{"formula": "chromium cobalt germanide (CrCoGe)", "sg": "No. 62", "xc": "r²SCAN", "electron band mass [m₀]": 3.70}
{"formula": "Y6Cu11O24", "sg": "P-1", "xc": "r²SCAN", "C44 [GPa]": 69.0, "C55 [GPa]": 96.6, "C66 [GPa]": 56.6, "C14 [GPa]": -11.8, "C15 [GPa]": 42.6, "C16 [GPa]": 13.7}
{"formula": "cesium niobium hydride (Cs3NbH8)", "sg": "No. 8", "xc": "r²SCAN", "minimum Nb–H interatomic distance [Å]": 1.82, "minimum Cs–H interatomic distance [Å]": 2.94}
{"formula": "C18H17ClFNOS", "sg": "P21", "xc": "r2SCAN+rVV10", "C 2p orbital occupancy per atom": 2.8, "carbon 2p band centre (filled states only, valence band top at zero) [eV]": -5.45, "H 1s orbital occupancy per atom": 0.7, "hydrogen 1s band centre (filled states only, valence band top at zero) [eV]": -6.12, "O 2p orbital occupancy per atom": 4.6, "oxygen 2p band centre (filled states only, valence band top at zero) [eV]": -4.46}
{"formula": "copper gold germanide (Cu5Au2Ge)", "sg": "No. 139", "xc": "r²SCAN", "interband contribution to ε2 at 0.5 eV": 69, "interband contribution to ε2 at 0.75 eV": 40, "interband contribution to ε2 at 1 eV": 22, "interband contribution to ε2 at 1.25 eV": 15, "interband contribution to ε2 at 1.5 eV": 19, "interband contribution to ε2 at 2 eV": 11}
{"formula": "intermetallic Y4RuPd2", "sg": "No. 166", "xc": "r²SCAN", "ε1 at 633 nm": -2.6, "imaginary part of the relative permittivity at 633 nm": 11}
{"formula": "intermetallic Y2ScCu", "sg": "No. 99", "xc": "r²SCAN", "magnetic moment [μ_B/atom]": 0.39}
{"formula": "La2Ni9Si", "sg": "Cmmm", "xc": "r²SCAN", "C11 [GPa]": 211, "C12 [GPa]": 105, "C13 [GPa]": 103, "C22 [GPa]": 233, "C23 [GPa]": 105, "C33 [GPa]": 275}
{"formula": "Ba6TeS5", "sg": "No. 12", "xc": "r2SCAN+rVV10", "cell volume per atom [Å³ per atom]": 34.3}
{"formula": "LaAtBr", "sg": "Cmcm", "xc": "r2SCAN+rVV10", "R(450 nm) [%]": 13, "R(550 nm) [%]": 13, "R(633 nm) [%]": 18, "R(650 nm) [%]": 18}
{"formula": "Ti4V2C3As3", "sg": "No. 15", "xc": "r²SCAN", "minimum V–C interatomic distance [Å]": 2.09, "minimum Ti–C interatomic distance [Å]": 2.16, "minimum Ti–As interatomic distance [Å]": 2.57}
{"formula": "intermetallic NiInGa4", "sg": "No. 11", "xc": "r²SCAN", "Ga 4s orbital occupancy per atom": 1.1, "EF-referenced center of mass of the occupied Ga 4s partial DOS [eV]": -6.22, "Ga 4p orbital occupancy per atom": 2.0, "EF-referenced center of mass of the occupied Ga 4p partial DOS [eV]": -4.19}